First-principles data

Within r²SCAN + SOC, holes in Ca3Al2Si2 [Immm] (remark: The undoped crystal's own electrons and holes change the coefficient by 10 μV/K or more up to 10²¹ per cm³ at 300 K, up to 10²¹ at 600 K and up to 10²¹ at 900 K, and the second set's often at heavier doping and lower temperature too. Those values, of which some even have their sign reversed, hang on the overlap, and on giving electrons and holes the same relaxation time. r2SCAN can close a real gap. HSE06 gives these bands no gap) is found to have a thermopower at 300 K for a doping level of 1e+18 cm⁻³ of 0 uV/K, a thermopower at 300 K for a doping level of 1e+19 cm⁻³ of 0 uV/K, a thermopower at 300 K for a doping level of 1e+20 cm⁻³ of -1 uV/K and a thermopower at 300 K for a doping level of 1e+21 cm⁻³ of -3 uV/K.